Crystal & Symmetry & System & Theory & Remark & Result \\
\hline
Pd$_2$AuSnSb & No. 156 & aluminum on the tin site, sublattice concentration 1/6 & mBEEF & - & DOS within ~0.4 eV of E$_F$ 0.366 states/eV per atom \\
CdInSbS & No. 160 & (11$\bar{2}$0) surface plane, t$_{film}$ = 4.4 Å & PBEsol+D3(BJ) & - & valence band maximum below the vacuum level 5.29 eV \\
Fe$_2$NiAs & No. 139 & tin on the arsenic site, sublattice concentration 1/9 & DFT-PBEsol & - & DOS within ~0.4 eV of E$_F$ 0.837 states/eV per atom; spin polarization near the Fermi level -37.41 %; total spin magnetic moment of the cell 45.73 μ_B; maximum local spin moment 2.430 μ_B \\
Fe$_3$Ir$_8$ & - & film, in (100) orientation,, ≈8-Å-thick layer, film plane {510} in the underlying cubic frame & DFT-PBEsol & - & magnetic moment per atom 0.74 μ_B/atom \\
Cs$_5$AgO$_2$Te & No. 123 & - & DFT (r2SCAN) & - & V/N 39.5 Å³ per atom \\
K$_2$MgZrSe$_3$S & No. 6 & - & hybrid DFT (HSE06) & - & computed band-gap energy 1.78 eV \\
Pd$_2$AuCu$_2$ & No. 12 & (001) surface plane, t$_{film}$ = 4.3 Å & PET-MAD-S 1.6 (machine-learned potential) & - & E$_{surf}$ 1.74 J/m2 \\
Zr$_5$CuSb$_3$ & No. 193 & iron on the copper site, sublattice concentration 1/4 & DFT-PBEsol & - & energy of substitution 0.61 eV \\
CdHg$_2$Se$_2$Te & No. 36 & - & PBEsol+D3(BJ) & doubtful: it includes the strain energy of another functional's geometry & E$_{form}$ -0.17 eV atom⁻¹ \\
Hf3AlN2 & P63/mmc & neutral Al-on-Hf antisite (6-fold site), 48-atom cell & r2SCAN+D3(BJ)-ATM & - & DOS within ~0.4 eV of E$_F$ 0.346 states/eV per atom \\
CaSb & R3m & (11-20) surface, 4.8 Å film & HISS & - & electron affinity χ 3.06 eV \\
SrNiTeO$_6$ & No. 149 & neutral strontium self-interstitial, 27-atom supercell & DFT (r2SCAN) & - & total spin magnetic moment of the cell 1.999 μ_B; maximum local spin moment 0.842 μ_B \\